Calculated properties

| Compound | System | Functional | Remark | Result |
|---|---|---|---|---|
| a free-standing (0001) film of 4 cation layers cut from wurtzite (P63mc) GaN | 2×2 cell, with 1 × (N³⁻ added on the positive face and N³⁻ taken off on the negative face) per 35 Å² cell | r2SCAN+rVV10 | not checked against measurements | average bond length d_avg of N coordinated to 3 metal atoms at the surface with negative polarization charge 1.86 angstrom; mean net atomic charge from Bader analysis for nitrogen bonded to 3 cations on the face at the negative end of the polarisation -1.49 e |
| a free-standing (110) film of 10 cation layers cut from zinc blende (F-43m) AlN | indexed on a 4.4 × 4.4 × 4.4 Å cell, bare | r2SCAN+rVV10 | not checked against measurements | average bond length of 3-fold coordinated surface N 1.81 angstrom; mean net Bader charge of surface N coordinated to 3 metal atoms -2.34 e |